1. double perovskite Ca2GaO6Ta: r²SCAN atomic volume 11 A^3/atom